Within RPBE, the (113) surface of WGe<sub>2</sub> (tungsten digermanide) [Pnma] is found to have a surface energy γ of 1.44 J/m^2.
ordered Mg<sub>0.25</sub>Cd<sub>0.75</sub>O [P-43m] was studied in hybrid DFT (HSE06), where its atomic volume equals 15.1 A^3/atom.